Calculations on rhombohedral Sr₂NBr(10-14) grown on tetragonal CuInSe₂(110) with r2SCAN+rVV10 with HSE06 band edges yield a valence band offset (Sr₂NBr relative to CuInSe₂) of 0.373 eV and a conduction band offset (Sr₂NBr relative to CuInSe₂) of 2.51 eV. Calculations on Fm-3m TiN(100) on R3c Ag3AsS3(11-20) with r2SCAN+rVV10 (remark: this method failed a lab check: work of separation) yield a W_sep of 0.854 J/m². With r2SCAN+rVV10, we obtain for a film of orthorhombic PdS₂(001) on cubic CsCl(110) a W_sep of 0.278 J/m², a d_min (film–substrate) of 3.45 Å and an interface dipole potential step ΔV of 0.429 eV. Calculations on a TlW/a-HfO₂ gate stack with r2SCAN (remark: a learned potential made the glass) yield a Φm of the separated electrode of 3.78 eV and an unrelaxed work of separation of 0.649 J/m². Calculations on cubic pyrochlore Ca₂Ta₂O₇(110) grown on t-ZrO₂(100), lattice match 2 with r2SCAN+rVV10 with HSE06 band edges yield a valence band offset (Ca₂Ta₂O₇ relative to ZrO₂) of 1.27 eV and a conduction band offset (Ca₂Ta₂O₇ relative to ZrO₂) of -0.712 eV. With r2SCAN+rVV10 with HSE06 band edges, we obtain for Fm-3m MgSe(100) on Pnma Sr2Si(001) a valence band offset (MgSe relative to Sr₂Si) of -2.18 eV and a conduction band offset (MgSe relative to Sr₂Si) of -0.435 eV. Calculations on a film of body-centered cubic Nb(110) on tetragonal TlSe(110) with r2SCAN+rVV10 (remark: this method failed a lab check: work of separation) yield a W_sep of 1.84 J/m². With HSE06+SOC, we obtain for the GaAs/GaP interface, (110) orientation, at the in-plane lattice constant of GaAs₀.₅P₀.₅ a conduction band offset (GaP relative to GaAs) of 0.110 eV, a valence band offset (GaAs relative to GaP) of 0.559 eV, a computed band gap of GaAs of 1.43 eV and a computed band gap of GaP of 2.10 eV.